DFT results

With PET-OMAD-S (machine-learned potential), we obtain for a $\mathrm{V_{N}}^{×}$ center (next to 2 Hf, 2 Ti and 2 Zr) in triclinic Hf3 N6 Ti2 Zr1 (P1, No. 1) (36-atom supercell, referenced to the pure elements) a formation energy of 3.11 eV.

Calculations on a $\mathrm{V_{Sc}}^{×}$ center (site 5 of 5) in tetragonal ordered Sc$_{3}$Ga$_{0.25}$Al$_{0.75}$ (P4/mmm, No. 123) (32-atom supercell, referenced to the pure elements) with PBEsol yield a formation energy of 1.72 eV.

With r2SCAN, we obtain for a $\mathrm{V_{Al}}^{×}$ center (site 3 of 4) in monoclinic ordered Sc$_{0.375}$In$_{0.125}$Al$_{0.5}$N (Pm, No. 6) (48-atom supercell, referenced to the pure elements) a formation energy of 9.01 eV.

Calculations on a $\mathrm{Rh_{i}}^{×}$ center in tetragonal La2 Rh4 Sb3 Y1 (P-4m2, No. 115) (30-atom supercell, referenced to the pure elements) with SevenNet-l3i5 (machine-learned potential) yield a formation energy of -0.19 eV.

Calculations on a $\mathrm{V_{Ba}}^{×}$ center in tetragonal Au2 Ba4 O8 Sr1 (I4/mmm, No. 139) (60-atom supercell, referenced to the pure elements) with r2SCAN+D3(BJ)+SOC (remark: doubtful: it includes the strain energy of another functional's geometry) yield a formation energy of 5.90 eV.

Calculations on a $\mathrm{V_{Sb}}^{×}$ center in hexagonal Sb3 Sc10 Sn3 (P-62m, No. 189) (32-atom supercell, referenced to the pure elements) with rev-vdW-DF2 (remark: doubtful: it includes the strain energy of another functional's geometry) yield a formation energy of 4.00 eV.

Calculations on a neutral Si vacancy (12-fold site) in Ti2MoC2Si (P3m1) (48-atom cell, from the pure elements) with r2SCAN yield a formation energy of 1.85 eV.

With r2SCAN, we obtain for a $\mathrm{V_{K}}^{×}$ center in tetragonal ordered Rb$_{0.5}$K$_{0.5}$LiSe (P4mm, No. 99) (48-atom supercell, referenced to the pure elements) a formation energy of 2.87 eV.

With BLYP, we obtain for a $\mathrm{V_{Sc}}^{×}$ center (site 3 of 3) in monoclinic N2 Sc1 Y1 (C2, No. 5) (36-atom supercell, referenced to the pure elements) (remark: doubtful: it includes the strain energy of another functional's geometry) a formation energy of 8.03 eV.

Calculations on a $\mathrm{V_{Y}}^{×}$ center in rhombohedral Ga1 N5 Sc2 Y2 (R-3m, No. 166) (30-atom supercell, referenced to the pure elements) with PBEsol yield a formation energy of 8.65 eV.

With r2SCAN, we obtain for a $\mathrm{Sb_{i}}^{×}$ center in tetragonal Ba4 Br1 Sb1 Se2 (I4/mmm, No. 139) (32-atom supercell, referenced to the pure elements) (remark: doubtful: it includes the strain energy of another functional's geometry) a formation energy of 2.86 eV.

With BEEF-vdW, we obtain for a $\mathrm{V_{Cd}}^{×}$ center (site 2 of 2) in tetragonal Cd4 S5 Sn1 (I4/mmm, No. 139) (50-atom supercell, referenced to the pure elements) (remark: doubtful: it includes the strain energy of another functional's geometry) a formation energy of 0.92 eV.

With MACE-MPA-0+D3(BJ) (machine-learned potential), we obtain for a neutral Hg-on-Zn antisite (site 2 of 3) in Cd2HgZn3S6 (P3m1) (36-atom cell, from the pure elements) a formation energy of 1.21 eV.

With HSE06, we obtain for a $\mathrm{V_{Nb}}^{×}$ center in cubic In1 Nb4 Se4 Te4 (F-43m, No. 216) (52-atom supercell, referenced to the pure elements) (remark: doubtful: it includes the strain energy of another functional's geometry) a formation energy of 2.56 eV.

Calculations on a $\mathrm{V_{O}}^{×}$ center in trigonal Cs1 I1 O6 Pd1 (P312, No. 149) (27-atom supercell, referenced to the pure elements) with PBEsol yield a formation energy of 1.82 eV.

With r2SCAN, we obtain for a $\mathrm{Te_{I}}^{×}$ center in tetragonal Cs4 H1 I1 Te1 (I4mm, No. 107) (35-atom supercell, referenced to the pure elements) a formation energy of 2.13 eV.